compound	space group	system	experiment	method	remark	result
half-Heusler ScAuSn(110) surface	F-43m	16.1-Å-thick slab	-	r2SCAN	-	work function 4.11 eV
cubic CoTi(110) surface	Pm-3m	12.5-Å-thick slab	-	PBE	doubtful	work function 4.05 eV
chalcopyrite copper indium diselenide(110) surface	-	4.2-Å-thick slab	CuInSe2 (chalcopyrite, I-42d): electron affinity 4.6 eV (p-type)	PW91	-	electron affinity 4.07 eV
ilmenite NaBiO3	R-3	-	-	SevenNet-l3i5 (machine-learned potential)	-	formation energy -1.17 eV per atom
chalcopyrite AGSe	I-42d	Pb atom occupying a Ga lattice site (Pb_Ga), doped with 25% lead	-	PBE	-	lattice constant a 6.091 Å; lattice constant c 11.77 Å; mean distance from the doped site to its 4 nearest neighbours 2.828 Å; change in volume per atom 5.982 %
orthorhombic Hf3Zr3Al2N2	Amm2	neutral Hf antisite on the Zr site (Hf_Zr) (14-fold site), 30-atom cell, chemical potentials of the pure elements	-	MACE-MPA-0 (machine-learned potential)	-	formation energy 0.04 eV
Ge2SiH	-	two-dimensional structure	-	HSE06	-	electron affinity 3.31 eV
CdI2-type hafnium diselenide	-	two-dimensional structure, 4-layer slab	bulk HfSe2 (CdI2 type, P-3m1): band gap 1.13 eV (indirect, optical absorption)	PBE	-	calculated band gap 0.35 eV